Calculated properties

monoclinic HfO2 (space group P21/c), Ru on Hf's site, net spin 1 μB at charge -3 and 0 μB at charge -4, in a metastable form at charge -3 / DD-r²SCAN (remark: one charge is never the lowest (negative U); a lower electronic state was found; the carrier changes its orbital on the way; one vibration describes it poorly; such barriers missed their lab check, and real ones can be far lower) / classical electron-capture energy barrier from the crossing of the configuration-coordinate curves, initial charge -3: 0.15 eV / ΔEb for e⁻ capture (Marcus), initial charge state -3: 0.05 eV